First-principles data

Task: estimate the r2SCAN+rVV10 result for a neutral vacancy on the selenium sublattice in MgZnTeSe (space group R3m, no. 160) (Se-rich).
Answer: E_form 4.15 eV

Q: What does DFT (r2SCAN) give for a neutral vacancy in 4H-metallic silver (site 2a at 0 0 0, Ag-rich)?
A: The ΔEf without atomic relaxation is 0.87 eV and the net magnetic moment change Δμ is 0.0 Bohr magnetons.

Task: estimate the DFT (r2SCAN) result for Mn in dilute solid solution in tetrapalladium sulfide (space group P-42_1c, no. 114) (remark: it replaces Pd).
Answer: enthalpy of solution at saturation 0.59 eV, relaxation volume ΔV_rel 1.2 Å³ per solute atom and impurity moment μ_imp 4.1 Bohr magnetons

Task: estimate the DFT (r2SCAN) result for a neutral vacancy on the aluminum sublattice in Mn4GaAl (space group P-1, no. 2) (Al-rich).
Answer: ΔEf without atomic relaxation 1.97 eV and net magnetic moment change Δμ 0.9 Bohr magnetons

Q: What does DFT (r2SCAN) give for a vacancy on the oxygen sublattice adjacent to a vacancy on the oxygen sublattice in indium gallium zinc oxide (space group P2/m, no. 10) (an ordered alloy)?
A: The binding energy of the complex for (V(O)–V(O))^2+ formed from V(O)^0 + V(O)^2+ (> 0 is attractive) is 0.79 eV and the binding energy of the complex for (V(O)–V(O))^0 formed from V(O)^0 + V(O)^0 (> 0 is attractive) is 0.14 eV.

Task: estimate the r2SCAN+rVV10 with HSE06 band edges result for a manganese-on-calcium substitution in SrCa2P2 (space group P-3m1, no. 164).
Answer: 300 K emission peak width (FWHM) for capture of a CBM electron by the +1 charge state 0.31 eV

Q: What does r2SCAN with HSE06 band edges give for a cerium-on-cadmium substitution in Mg2CdZnS4 (space group I-42m, no. 121) (remark: further charges may be stable)?
A: The double donor level (+/2+) above Ev is 0.19 eV, the double donor level (+/2+) below Ec is 3.27 eV, the donor level (0/+) above Ev is 3.33 eV and the donor ionization energy (0/+) is 0.13 eV.

Task: estimate the DFT (r2SCAN) result for CaCu5-type YCu5 (0001) (top layer 3 Cu, then YCu2 and, on the other side, top layer YCu2, then 3 Cu).
Answer: surface energy averaged over both terminations 1.57 J m⁻² and half the trace of the mean surface stress tensor (tensile positive) 1.0 N/m